Simulation summary

NiAl5 (space group P4/mmm); r2SCAN; calculated band gap E_g: 0.0 eV
La2Ni2Ga3Al (space group Amm2), +3% biaxial strain in the (010) plane; PBE; calculated band gap E_g: 0.0 eV
ordered AlP0.5As0.5 (space group Pmn2_1), (001) plane strained biaxially by +0.8%; HSE06; calculated band gap E_g: 2.4 eV
CsAuC2N2 (space group R-3); HSE06@PBE; calculated band gap E_g: 4.3 eV